Simulation summary

compound  symmetry  measured  theory  result
TcNa2O2  C2/m  -  DFT-r2SCAN  crystallographic density Dx 4.32 g/cm³; energy relative to competing phases 133 meV per atom; E_coh 4.18 eV per atom
TcFe2NiO6  R3  -  r²SCAN+U  crystallographic density Dx 5.85 g/cm³; energy relative to competing phases 34 meV per atom
LiPdRhF6  P-31c  -  DFT-PBE  crystallographic density Dx 4.91 g/cm³; energy relative to competing phases -9 meV per atom; E_coh 3.73 eV per atom
TlCd4Rb  Cmcm  -  DFT-r2SCAN  crystallographic density Dx 6.92 g/cm³; energy relative to competing phases 39 meV per atom; E_coh 1.26 eV per atom; density of states at the Fermi energy 0.46 per eV per atom
rhombohedral GeSe  -  GeSe (Pnma): cohesive energy 642 kJ/mol, or 3.33 eV per atom (heats of formation); GeSe (orthorhombic, Pnma): density 5.6 g/cm³ (298 K)  r²SCAN+rVV10  crystallographic density Dx 5.49 g/cm³; energy relative to competing phases 53 meV per atom; E_coh 3.57 eV per atom
Cr2BeS4  Imma  -  DFT-r2SCAN  crystallographic density Dx 3.50 g/cm³; energy relative to competing phases 47 meV per atom; E_coh 4.28 eV per atom
CoBa2O3  P4/nmm  -  DFT-r2SCAN  crystallographic density Dx 6.18 g/cm³; E_coh 5.11 eV per atom
BiNi2Hf5  I4/mcm  -  DFT-r2SCAN  crystallographic density Dx 12.70 g/cm³; energy relative to competing phases 62 meV per atom; E_coh 5.72 eV per atom; density of states at the Fermi energy 0.61 per eV per atom
SnPbS2  Pmn2_1  SnPbS2 (teallite, Pnma): density 6.36 g/cm³ (measured specific gravity)  optB86b-vdW  crystallographic density Dx 6.33 g/cm³; energy relative to competing phases 25 meV per atom
V2O5  Fdd2  V2O5 (Pmmn): cohesive energy 5.68 eV per atom (atomization enthalpy at 298 K, from measured heats, thermochemical cycle); V2O5 (rhombic, Pmmn): density 3.357 g/cm³ (291 K)  DFT-r2SCAN  crystallographic density Dx 2.37 g/cm³; E_coh 5.79 eV per atom
VLi2NaO4  Pmn2_1  -  DFT-r2SCAN  crystallographic density Dx 2.73 g/cm³; energy relative to competing phases -3 meV per atom; E_coh 5.02 eV per atom
KCsGeF6  P6_3mc  -  DFT-r2SCAN  crystallographic density Dx 3.89 g/cm³; energy relative to competing phases 14 meV per atom; E_coh 4.18 eV per atom
AuCdI3  I4_122  -  DFT-PBE  crystallographic density Dx 1.63 g/cm³; energy relative to competing phases 19 meV per atom; E_coh 1.93 eV per atom
Sn2CaP2  P6_3/mmc  -  optB86b-vdW  crystallographic density Dx 3.96 g/cm³; energy relative to competing phases 57 meV per atom
NaFeP  P4/nmm  -  DFT-r2SCAN  crystallographic density Dx 3.57 g/cm³; energy relative to competing phases -70 meV per atom; E_coh 3.53 eV per atom
double perovskite CrFeBi2O6  -  -  r²SCAN+U  crystallographic density Dx 8.42 g/cm³
VTiF6  R-3  -  r²SCAN+U  crystallographic density Dx 3.19 g/cm³
BiLuCl6  R-3  -  r²SCAN+rVV10  crystallographic density Dx 4.56 g/cm³; energy relative to competing phases 17 meV per atom; E_coh 3.78 eV per atom
Cr4Al2Cs3F21  Cmcm  -  r²SCAN+rVV10  crystallographic density Dx 3.96 g/cm³; energy relative to competing phases 24 meV per atom; E_coh 4.80 eV per atom
HAsO3  P4_2nm  -  r²SCAN+rVV10  crystallographic density Dx 5.09 g/cm³; energy relative to competing phases 87 meV per atom; E_coh 3.92 eV per atom
ScNaTe2  Pnma  -  DFT-r2SCAN  crystallographic density Dx 4.71 g/cm³; E_coh 3.79 eV per atom
AlMo2Ti  Fm-3m  -  DFT-r2SCAN  crystallographic density Dx 7.19 g/cm³; energy relative to competing phases 331 meV per atom; E_coh 4.86 eV per atom; density of states at the Fermi energy 1.43 per eV per atom
Ga5Y3  Fdd2  -  DFT-PBE  crystallographic density Dx 5.66 g/cm³; energy relative to competing phases 117 meV per atom; E_coh 3.77 eV per atom; density of states at the Fermi energy 0.73 per eV per atom
NiKF6  R-3m  -  r²SCAN+U  crystallographic density Dx 3.32 g/cm³; energy relative to competing phases 63 meV per atom; density of states at the Fermi energy 0.62 per eV per atom